{"formula": "RP-type layered perovskite Sr3Hf2O7", "case": "(001) film at 0% biaxial strain, space group Cmc21, the ideal Ruddlesden-Popper cell's axes a ≤ b, single domain at 0 K and fixed strain", "xc": "DFT-PBEsol", "remark": "not checked against measurements", "mean static relative permittivity": 25.0, "out-of-plane ε(0)": 17.7, "ε_s along a": 28.6, "static permittivity ε_b": 28.6, "static k value in the c direction": 17.7}
{"formula": "cuprite Cu2O", "case": "defect pair of a sodium atom occupying a copper lattice site and a hydrogen interstitial defect, net charge 0, C1 with pseudo-Cs symmetry", "xc": "RPBE at r2SCAN's lattice", "mean H–Cu distance (defect H to 3 Cu neighbours) [Å]": 1.769}
{"formula": "diamond cubic Si", "case": "hafnium interstitial defect, total magnetic moment 2 μB for q = +2 and 3 μB for q = +1", "xc": "HISS", "remark": "the spin is unsure; such values missed their lab check", "photon energy of vertical emission on electron capture at charge +2, if radiative [eV]": 0.80, "vertical photoionisation energy for electron release from charge state +1 [eV]": 0.97, "vertical luminescence energy for valence-band hole capture, initial defect charge +1 [eV]": 0.45, "vertical photoionization energy for hole emission from charge state +2 [eV]": 0.62}
{"formula": "amorphous In-Ga oxide (In:Ga = 3:1)", "case": "In atom (bonded to 6 O at 2.07 to 2.65 Å), defect-free, quenched sample 1", "xc": "DFT-r2SCAN", "remark": "such values missed their lab check, which had only other elements; a learned potential made the glass", "¹¹⁵In quadrupolar coupling constant C_Q [MHz]": -223, "electric-field-gradient (EFG) asymmetry η": 0.08}
{"formula": "B occupying Si sites at the (211) twin boundary of C11b WSi2", "case": "X_Si substitutional at the GB, distance to GB plane 2.0 Å, one X atom per 0.85 nm²", "xc": "DFT-r2SCAN", "remark": "not checked against measurements", "bulk-to-segregation-site energy difference for the solute, substitutional in bulk WSi2 as reference (negative = exothermic segregation) [eV]": -0.23}
{"formula": "Be-doped rocksalt Al0.75Sc0.25N with 18.8% cation substitution and charge-compensating vacancies on 6.25% of the nitrogen sites", "case": "relaxed lattice parameters and positions (zero stress), one Al27Sc12Be9N45 SQS, no configurational averaging", "xc": "DFT-PBEsol", "remark": "the same calculation in r2SCAN+rVV10 missed its lab check", "E − E_wz [meV per formula unit]": 48.7}
{"formula": "CoSi2", "sg": "Fm-3m, No. 225", "case": "copper atom occupying a silicon lattice site", "xc": "PBEsol on r2SCAN geometries", "remark": "not checked against measurements", "heat of solution of copper (references: bulk Cu and bulk Si) [eV]": 1.77}
{"formula": "amorphous InGaZnO4 (cooled at 270 K/ps)", "case": "O atom (bonded to 2 In and 1 Zn; 2.89 Å from the defect) at an O vacancy holding two H (charge 0; as two H on metals; the missing O was bonded to 2 In and 2 Ga; nearest metals Ga at 1.8 Å, In at 2.1 Å, Ga at 2.4 Å, In at 2.5 Å and In at 3.6 Å)", "xc": "LAK on r2SCAN geometries", "remark": "such values missed their lab check; a learned potential made the glass", "¹⁷O quadrupolar coupling constant C_Q [MHz]": 5.40}
{"formula": "c-In2O3", "case": "gold diffusing interstitially, path: the lowest for long-range travel, charge +1", "xc": "DFT-PBEsol", "remark": "not checked against measurements", "migration energy ΔE_m [eV]": 0.92, "ΔV_m (> 0 if the migration barrier rises under compression) [Å³]": 4.4, "rate of change of the diffusion barrier with equibiaxial tensile strain in the (001) plane, lowest value over orientations [meV/%]": -101, "strain derivative of the migration barrier for biaxial strain in the (001) plane (tensile positive), maximum over orientations [meV/%]": 7, "smallest signed change in migration barrier per unit tensile strain over all orientations, uniaxial stress along [110] [meV/%]": -75, "max. dE_m/dε over orientations (uniaxial stress ∥ [110], tensile ε > 0) [meV/%]": 46}
{"formula": "the gas-phase dissociative ionization e⁻ + HfCl2(NMe2) → HfCl2 + NMe2⁺ + 2 e⁻", "xc": "ωB97M-V//ωB97X-D3(BJ)", "remark": "not checked against measurements; a ground state's spin is unsure; the ion is taken intact, though it has a lower isomer", "minimum energy thermochemically required for the reaction at 0 K [eV]": 12.76}
{"formula": "Σ25 (534)[11-2] symmetric tilt grain boundary in CsCl-type RhAl", "xc": "PBEsol + Landauer transport", "remark": "the same calculation in r2SCAN missed its lab check on pure metals' clean boundaries", "AR [fΩ m²]": 2.84, "mean electron reflection probability [%]": 55.1, "Landauer–Büttiker conductance per unit area [×10¹⁵ S/m²]": 0.1936}
{"formula": "C segregated to the coincidence interface between Rh(111) and Ti(0001)", "case": "1.00 nm² of interface per solute atom, supercell with 16:13 surface cells, rotation angle 13.9°, in-plane strains in Ti of 1.6% and 1.6%", "xc": "DFT-r2SCAN", "remark": "not checked against measurements; an idealized interface, with no sites tried inside the Ti; a lower structure may exist; the conductor would break within itself first", "interstitial-solute segregation energy to the Rh fracture surface from bulk rhodium (negative for favorable segregation) [eV]": -0.77}
{"formula": "antipolar orthorhombic (Pbca) Hf0.5Zr0.5O2 doped with 6.25 cat.% B, charge-compensated by oxygen vacancies on 1.56% of the O sites", "case": "relaxed lattice parameters and positions (zero stress), one Hf15Zr15B2O63 SQS, no configurational averaging", "xc": "r2SCAN+rVV10", "remark": "not checked against measurements", "E − E_Pca2_1 [meV per formula unit]": -6.6}
{"formula": "wurtzite GaN(0001) sandwiched between short-circuited B-terminated ZrB2(0001) electrodes", "case": "8 cation layers thick, AlB2-type ZrB2 strained to match the film, abrupt interfaces, single domain", "xc": "RPBE on r2SCAN+rVV10 geometries", "remark": "not checked against measurements; sensitive to the k-mesh; a band edge is near the Fermi level in r2SCAN+rVV10, so carriers may spill into the film", "E_⊥ in the film (normal to the film plane, negative if opposing P) [MV/cm]": 6.9}
{"formula": "SiH3N(C(CH3)(NCH3))(CH3) adsorbed on Sc/Si-terminated ScSi(010) (axes c < a < b)", "xc": "RPBE//rev-vdW-DF2", "remark": "the same calculation in rev-vdW-DF2 missed its lab check", "adsorption energy E_ads (negative = bound) [eV]": -0.88, "energy of formation from CH4(g), NH3(g), SiH4(g) and H2(g) [eV]": 4.39}
{"formula": "wurtzite ZnO", "sg": "P63mc, No. 186", "case": "nickel atom occupying a zinc lattice site, 1 × 10^20 defects per cm^3, each with charge +1 and 3 unpaired electrons, no phonon scattering by free carriers", "xc": "HSE06 (partly with r2SCAN force constants) + T-matrix and Boltzmann transport", "remark": "the same calculation in r2SCAN missed its lab check on dopants that give free carriers; the defect's scattering is probably a little low; leaves out scattering by the defect's spin or reorientation", "phonon thermal conductivity normal to the c-axis at 300 K [W/(m K)]": 49.3, "κ_L ∥ c at 300 K [W/(m K)]": 50.7}
{"formula": "reaction Rh(acac)(cod)(g) + 11 (CH3)2NNH2(g) → Rh(s) + 11 CH3NCH2(g) + 11 HCN(g) + 2 CO(g) + 41/2 H2(g)", "case": "acac: acetylacetonate, cod: 1,5-cyclooctadiene", "xc": "RPBE//rev-vdW-DF2", "remark": "this method missed its lab check, putting depositions too far uphill", "electronic energy of reaction [eV]": 18.45, "ΔG at 200 °C with each gas at 1 bar [eV]": -10.24, "ΔG at 300 °C with each gas at 1 bar [eV]": -14.97, "ΔG at 400 °C with each gas at 1 bar [eV]": -19.77}
{"formula": "O-doped rock-salt (Fm3̄m) Al0.67Sc0.33N with 12.5% O on the anion sublattice and 4.17% charge-compensating vacancies on the cation sublattice", "case": "relaxed lattice parameters and positions (zero stress), one Al30Sc16N42O6 SQS, no configurational averaging", "xc": "HSE06 on r2SCAN+rVV10 geometries", "remark": "the same calculation in r2SCAN+rVV10 missed its lab check", "E − E_wz [meV per formula unit]": 101.2}
{"formula": "Cu(111) surface carrying 9.1 adsorbed bromine atoms per nm², with no termination before adsorption", "case": "surface unit cell of 0.66 nm²", "xc": "r2SCAN+rVV10", "remark": "a rebuilt layer, which a real surface needn't reach", "q_Br from Bader charge analysis, averaged over added Br with 4 Cu in the first coordination shell [e]": -0.38, "average Br–Cu bond length of added Br bonded to 4 Cu [Å]": 2.528}
{"formula": "L12 Al3Sc", "case": "single-crystalline, (110) top surface, in-plane current with I ⟂ [001], specularity parameter p = 0 at all surfaces", "xc": "r2SCAN + a Boltzmann size-effect model", "remark": "not checked against measurements; its bulk resistivity comes from a calculation that missed its lab check", "film resistivity ρ at t = 5 nm, T = 295 K [μΩ cm]": 15.7, "film resistivity ρ at t = 10 nm, T = 295 K [μΩ cm]": 11.3, "film resistivity ρ at t = 20 nm, T = 295 K [μΩ cm]": 8.72}
{"formula": "isolated neutral Na–P diatomic system", "case": "sign convention: + for a positive P end, state: lowest found", "xc": "scalar-relativistic r2SCAN", "dipole moment at a separation of 0.1 Å [D]": 2.95, "dipole moment at a separation of 0.125 Å [D]": 2.35, "dipole moment at a separation of 0.15 Å [D]": 1.91, "dipole moment at a separation of 0.2 Å [D]": 3.25, "dipole moment at a separation of 0.25 Å [D]": 3.35, "dipole moment at a separation of 0.3 Å [D]": 3.29}
{"formula": "an O vacancy holding two H in amorphous In-Ga-Zn oxide (In:Ga:Zn = 2:1:1)", "case": "mean over sites", "xc": "HISS + transition-state theory with r2SCAN prefactors", "remark": "a learned potential made the glass; not checked against measurements", "log10 of the per-second rate, lowest barrier, for 2 M–H → M–H + hydroxyl at charge 0 and 100 °C": -1.8, "log10 of the per-second rate, lowest barrier, for 2 M–H → M–H + hydroxyl at charge 0 and 250 °C": 2.4, "log10 of the per-second rate, lowest barrier, for 2 M–H → M–H + hydroxyl at charge 0 and 400 °C": 4.9}
{"formula": "bare molybdenum(110)", "case": "(ethylcyclopentadienyl)(pyrrolyl)ruthenium adsorbed, 1.12 nm² surface unit cell", "xc": "transition-state theory on optB88-vdW//r2SCAN+rVV10", "remark": "not checked against measurements; the adsorbed molecule has a nearly broken bond", "Arrhenius activation energy of molecular desorption at 250 °C [eV]": 4.21, "decadic logarithm of the molecular desorption rate constant in s⁻¹ at 150 °C": -32.1, "decadic logarithm of the molecular desorption rate constant in s⁻¹ at 250 °C": -22.5, "decadic logarithm of the molecular desorption rate constant in s⁻¹ at 350 °C": -16.0, "decadic logarithm of the molecular desorption rate constant in s⁻¹ at 450 °C": -11.3}
{"formula": "self-trapped-hole peroxide state (q = +2) in a-In-Ga-Zn-O with In:Ga:Zn = 4:1:1", "case": "on atoms no more than a few Å from an O site at the VB top that originally had 2.05 Å, 2.11 Å and 2.15 Å bonds to In", "xc": "DFT-r2SCAN", "remark": "a learned potential made the glass; not checked against measurements, and a related check on crystals missed; one site in one model", "(+2/0) defect level below the bottom of the conduction band [eV]": 1.19, "(+2/0) defect level above the top of the valence band [eV]": 0.09}
{"formula": "C", "sg": "Fd-3m, No. 227", "case": "substitutional beryllium atom, defects of charge -2 at 1 × 10²⁰ cm⁻³, no scattering by free electrons or holes", "xc": "HSE06 (partly with r2SCAN force constants) + T-matrix and Boltzmann transport", "remark": "the same calculation in r2SCAN missed its lab check on dopants that give free carriers; from a small supercell, whose images affect the defect strongly", "lattice thermal conductivity at 300 K with defect scattering from the mass difference only [W/(m K)]": 2430, "phonon thermal conductivity at 300 K with defect-induced force-constant changes but no mass difference [W/(m K)]": 1420}
{"formula": "H/Ge(110) at a coverage of one H on every top-layer Ge atom", "case": "etch step (*Ge)(*GeH)2GeH + MeOH(g) → (*Ge)(*GeH)2Ge(OCH3) + H2(g) (MeOH replacing H), 1.36 nm² supercell", "xc": "r2SCAN+rVV10", "new Ge-O bond length in the product [Å]": 1.81}
{"formula": "an isolated pair of neutral K and Os atoms", "case": "lowest electronic state found, head-on collision, by centre-of-mass energy", "xc": "scalar-relativistic Hartree-Fock", "remark": "not checked against measurements", "distance of closest approach r_0 at E = 300 eV [Å]": 0.848, "distance of closest approach r_0 at E = 1000 eV [Å]": 0.614, "distance of closest approach r_0 at E = 3000 eV [Å]": 0.4342}
{"formula": "intermediate in the gas-phase ligand-exchange reaction MoOCl4 + Al(CH3)3 → MoO(CH3)Cl3 + Al(CH3)2Cl", "case": "on the singlet surface, new bonds made with the old ones still present", "xc": "PW6B95-D3(BJ)//ωB97X-D3(BJ)", "remark": "not checked against measurements", "H_rel (298 K, separated reactants as zero) [kJ mol⁻¹]": -48.6}
{"formula": "monoclinic HfO2 (space group P21/c) with 12.5% Ce on the cation sublattice, the dopants stacked plane by plane in adjacent cation planes perpendicular to the c axis of the polar phase", "case": "fully relaxed Hf28Ce4O64 supercell", "xc": "DFT-r2SCAN", "short lattice constant of the pseudocubic cell [Å]": 5.170, "intermediate pseudocubic lattice parameter [Å]": 5.230, "longest cell edge in the pseudocubic setting [Å]": 5.352}
{"formula": "the reaction CH3CH* → CH3C* + H* on Si-terminated IrSi(011) (axes b < a < c)", "xc": "harmonic transition-state theory on r2SCAN+rVV10//rev-vdW-DF2", "remark": "the same calculation in rev-vdW-DF2 missed its lab check on barriers", "log10(k_f/s⁻¹) at 200 °C": 1.6, "log10(k_f/s⁻¹) at 300 °C": 3.6, "log10(k_f/s⁻¹) at 400 °C": 5.1, "lg(k_rev/s⁻¹) at 300 °C, site-normalised, unit coverages": 7.2}
{"formula": "amorphous indium-gallium oxide (1:1 In:Ga)", "case": "O atom (bonded to 1 In and 2 Ga; to 2 In and 2 Ga without the defect; 2.29 Å from the defect) at an O vacancy (charge 0; the missing O was bonded to 1 In and 2 Ga; nearest metals Ga at 1.6 Å, In at 1.6 Å, Ga at 2.7 Å, Ga at 3.0 Å and In at 3.2 Å)", "xc": "DFT-r2SCAN", "remark": "not checked against measurements; a learned potential made the glass; with the core hole its sign may differ", "ΔE_B(O 1s, initial state) with respect to the pristine-film O average [eV]": 0.20, "initial-state chemical shift of the O 1s XPS binding energy from the same atom's defect-free value [eV]": 0.06}
{"formula": "aqueous [TeOF4(OH)]⁻ ion", "case": "octahedral, S = 0", "xc": "ωB97M-V/SMD//B3LYP-D4 with no outer waters", "E(HOMO) [eV]": -11.160, "ε_LUMO (orbital may be diffuse) [eV]": -0.857, "Gibbs energy of solvation in a continuum solvent [kJ mol⁻¹]": -236.6, "dipole moment relative to the centre of mass [D]": 3.28}